Computed values

harmonic transition-state theory on r2SCAN+rVV10//rev-vdW-DF2 predicts that RhH(PF3)4* → RhH(PF3)3* + PF3* on NH-precovered Rh(111) (5.7 NH/nm²) (surface cell area 1.57 nm²) (remark: the same calculation in rev-vdW-DF2 missed its lab check on clean surfaces' barriers; an adsorbed state may be short-lived; the slab's lower magnetic state isn't used; may be too fast, as any rise to the separated fragments isn't counted) has a log10 of the forward rate coefficient in s⁻¹ at 200 °C of 10.9, a log10 of the forward rate coefficient in s⁻¹ at 300 °C of 11.2 and a log10 of the forward rate coefficient in s⁻¹ at 400 °C of 11.4.
harmonic transition-state theory on optB88-vdW//rev-vdW-DF2 gives SiCl2I(ads) → SiCl2(ads) + I(ads) on CoSi2(110) with mixed Co/Si termination (remark: the same calculation in rev-vdW-DF2 missed its lab check on barriers) a log10 of the forward rate coefficient in s⁻¹ at 200 °C of 11.7, a log10 of the forward rate coefficient in s⁻¹ at 300 °C of 11.9, a log10 of the forward rate coefficient in s⁻¹ at 400 °C of 12.0 and a log10 of the site-normalized backward rate constant in s⁻¹ at unit coverages, 300 °C of 11.6.
harmonic transition-state theory on RPBE//rev-vdW-DF2 predicts that the reaction Cu(hfac)(vtms)* → Cu(CF3C(O)CC(CF3)O)(vtms)* + H* on Al-terminated θ-CuAl2(001) precovered with 13.7 H per nm² (1.83 nm² cell, hfac: hexafluoroacetylacetonate, vtms: vinyltrimethylsilane, SiC5H12) (remark: the surface itself rearranges; the layer rearranges into a higher form than its reference, and a lower one may exist; it may split as it lands; the barrier may be far too high, as the path may not begin at the reactant's lowest pose; may include a further rebuilding of the surface; may be too fast, as any rise to the separated fragments isn't counted) has a log10 of the forward rate coefficient in s⁻¹ at 200 °C of -21.7, a log10 of the forward rate coefficient in s⁻¹ at 300 °C of -15.6 and a log10 of the forward rate coefficient in s⁻¹ at 400 °C of -11.3.
harmonic transition-state theory on rev-vdW-DF2 predicts that the reaction CH3OH* → CH3* + OH* on Ru(0001) precovered with 1.3 dmbd per nm² (1.59 nm² cell, dmbd: 2,3-dimethylbutadiene) (remark: this method missed its lab check on clean surfaces' barriers; only an estimate, as no saddle converged) has a log10 of the forward rate coefficient in s⁻¹ at 200 °C of 1.5, a log10 of the forward rate coefficient in s⁻¹ at 300 °C of 3.5, a log10 of the forward rate coefficient in s⁻¹ at 400 °C of 4.9, a log10 of the site-normalized backward rate constant in s⁻¹ at unit coverages, 300 °C of -4.6 and a log10 of the reactive sticking coefficient at 300 °C, neglecting site blocking by the layer of -7.5.
harmonic transition-state theory on RPBE//rev-vdW-DF2 gives the reaction Ni(CH2CHCH2)(Cp)* → Ni(Cp)* + CH2CHCH2* on Ni-terminated δ-Ni2Si(100) (axes b < a < c) precovered with 2.9 N(CH3)2 per nm² (surface cell area 1.05 nm²) (remark: the layer rearranges into a higher form than its reference, and a lower one may exist; an adsorbate's ring lies on the surface, and has nearly left its metal; the surface itself rearranges; may be too fast, as any rise to the separated fragments isn't counted; the reactant is unbound in this method, so this means little) a log10 of the forward rate coefficient in s⁻¹ at 200 °C of 5.2, a log10 of the forward rate coefficient in s⁻¹ at 300 °C of 6.7 and a log10 of the forward rate coefficient in s⁻¹ at 400 °C of 7.7.
harmonic transition-state theory on optB88-vdW//rev-vdW-DF2 gives the reaction CH3OH* → CH3O* + H* on Ir(100) (remark: the same calculation in rev-vdW-DF2 missed its lab check on barriers) a log10 of the forward rate coefficient in s⁻¹ at 200 °C of 8.6, a log10 of the forward rate coefficient in s⁻¹ at 300 °C of 9.2, a log10 of the forward rate coefficient in s⁻¹ at 400 °C of 9.7, a log10 of the site-normalized backward rate constant in s⁻¹ at unit coverages, 300 °C of 5.0 and a log10 of the probability of reaction per surface impingement from the gas at 300 °C of -0.7.
harmonic transition-state theory on RPBE//rev-vdW-DF2 gives Si2H6* → 2 SiH3* on Cp-precovered Mo(110) (2.3 Cp/nm²) (surface cell area 1.75 nm²) (remark: an adsorbed state may be short-lived; it may split as it lands; the path may rise further; only an estimate, as no saddle converged; the reactant is unbound in this method, so this means little) a log10 of the forward rate coefficient in s⁻¹ at 200 °C of 9.1, a log10 of the forward rate coefficient in s⁻¹ at 300 °C of 9.6 and a log10 of the forward rate coefficient in s⁻¹ at 400 °C of 9.9.
harmonic transition-state theory on RPBE//rev-vdW-DF2 gives cyclo[CH(SiCl2)CHCHCHCH]* → cyclo[CH(SiCl)CHCHCHCH]* + Cl* over Si-terminated HfSi(210) in the b < c < a axis setting a log10 of the forward rate coefficient in s⁻¹ at 200 °C of 12.3, a log10 of the forward rate coefficient in s⁻¹ at 300 °C of 12.4, a log10 of the forward rate coefficient in s⁻¹ at 400 °C of 12.5 and a log10 of the site-normalized backward rate constant in s⁻¹ at unit coverages, 300 °C of 7.4.
harmonic transition-state theory on rev-vdW-DF2 gives WCl6* → WCl5* + Cl* on H-precovered, Si-terminated tetragonal WSi2(112) (7.2 H/nm²) (surface cell area 1.24 nm²) (remark: this method missed its lab check on clean surfaces' barriers; the layer rearranges into a higher form than its reference, and a lower one may exist; a ligand has nearly left the adsorbed molecule; no saddle, and the path may rise further; may be too fast, as any rise to the separated fragments isn't counted) a log10 of the forward rate coefficient in s⁻¹ at 200 °C of 10.4, a log10 of the forward rate coefficient in s⁻¹ at 300 °C of 10.8 and a log10 of the forward rate coefficient in s⁻¹ at 400 °C of 11.0.
harmonic transition-state theory on RPBE//rev-vdW-DF2 gives the decomposition of Ti(CH3)Cl3* to Ti(CH2)Cl3* + H* over silicon-terminated C54 TiSi2(111) with additional preadsorbed silicon (8.8 atoms/nm²) (surface cell area 1.36 nm²) (remark: only an estimate, as no saddle converged; may be too fast, as any rise to the separated fragments isn't counted; the reactant is unbound in this method, so this means little) a log10 of the forward rate coefficient in s⁻¹ at 200 °C of 3.1, a log10 of the forward rate coefficient in s⁻¹ at 300 °C of 4.6 and a log10 of the forward rate coefficient in s⁻¹ at 400 °C of 5.6.
harmonic transition-state theory on optB88-vdW//rev-vdW-DF2 gives the reaction SiCl4* → SiCl3* + Cl* on Ru/Si-terminated CsCl-type RuSi(110) with 3.1 PF3 per nm² preadsorbed (surface cell area 0.97 nm²) (remark: the same calculation in rev-vdW-DF2 missed its lab check on clean surfaces' barriers; DFT didn't follow the whole path; may be too fast, as any rise to the separated fragments isn't counted) a log10 of the forward rate coefficient in s⁻¹ at 200 °C of 1.3, a log10 of the forward rate coefficient in s⁻¹ at 300 °C of 3.2, a log10 of the forward rate coefficient in s⁻¹ at 400 °C of 4.5 and a log10 of the reactive sticking coefficient at 300 °C, neglecting site blocking by the layer of -7.7.
harmonic transition-state theory on r2SCAN+rVV10//rev-vdW-DF2 predicts that surface decomposition of Al(CH2CHCH2)Cl2* to Al(CH2CHCH2)Cl* + Cl* on the Al termination of Ni2Al3(10-11) (remark: the same calculation in rev-vdW-DF2 missed its lab check on barriers) has a log10 of the forward rate coefficient in s⁻¹ at 200 °C of 11.7, a log10 of the forward rate coefficient in s⁻¹ at 300 °C of 11.9, a log10 of the forward rate coefficient in s⁻¹ at 400 °C of 12.0, a log10 of the site-normalized backward rate constant in s⁻¹ at unit coverages, 300 °C of 7.6 and a log10 of the probability of reaction per surface impingement from the gas at 300 °C of 0.0.